Calculated properties

CH$_2$OH adsorbed on Mo(110) with a precoverage of 4.5 N(CH$_3$)$_2$ nm⁻², in-plane cell area 1.12 nm²
functional: rev-vdW-DF2
remark: the layer rearranges into a higher form than its reference, and a lower one may exist
minimum bond length from adsorbed-species carbon to surface molybdenum: 2.26 Å
minimum bond length from adsorbed-species hydrogen to surface molybdenum: 2.04 Å
minimum bond length from adsorbed-species oxygen to surface molybdenum: 2.29 Å
maximum C-H bond length within the adsorbate: 1.15 Å
C–O bond length in the adsorbate: 1.49 Å
O–H bond length in the adsorbate: 0.98 Å

CH2NH adsorbed on Mo/N-terminated β-Mo2N(001)
functional: rev-vdW-DF2
minimum bond length from adsorbed-species carbon to surface molybdenum: 2.25 Å
minimum bond length from adsorbed-species hydrogen to surface molybdenum: 2.11 Å
minimum bond length from adsorbed-species nitrogen to surface molybdenum: 2.18 Å
maximum C-H bond length within the adsorbate: 1.16 Å
C–N bond length in the adsorbate: 1.44 Å
N–H bond length in the adsorbate: 1.03 Å